Calculated properties

* (11-20)-oriented rhombohedral OsBaF6 surface (R-3m, no. 166), t_film = 3.8 Å: r²SCAN+rVV10 net magnetic moment μ 0.25 μB per atom
* RuRh4 (I4/m): SevenNet-0 (machine-learned potential) B_0 244 GPa
* (10-10)-oriented trigonal W2Nb surface (P-3m1, no. 164), t_film = 3.9 Å: DFT (r2SCAN) surface formation energy 3.44 J/m^2
* L10 AuCu (P4/mmm), Mo substituting for Au, 1 in 16: DFT (LDA) mean density of states in a window of roughly ±0.4 eV centred on E_F 0.380 states/eV per atom
* InN, substitutional Li on the In site (LiIn), 1 out of 18: DFT (LDA) (remark: doubtful) total spin moment m_s of the cell 0.142 Bohr magnetons, maximum local spin moment 0.030 Bohr magnetons
* (11-20)-oriented trigonal NbTaC surface (P3m1, no. 156), t_film = 6.2 Å: optB86b-vdW E_vac − E_F 3.75 eV
* triclinic Bi4Sb2S2Te7 (P1, no. 1), atomically thin sheet, 1L: rVV10 mean nearest-neighbour (NN) spacing 3.011 Å, vertical height h between the lowest and highest atoms 7.626 Å, a-axis lattice constant 4.316 Å, b-axis length 22.52 Å
* MgBe2S3 (Cc), I substituting for S (next to 2 Be), 1 in 18: DFT (r2SCAN) a-axis lattice constant 6.318 Å, b-axis length 11.09 Å, c-axis lattice parameter 6.200 Å, mean dopant-site bond length (CN = 2) 2.554 Å, volume change per atom 2.030 %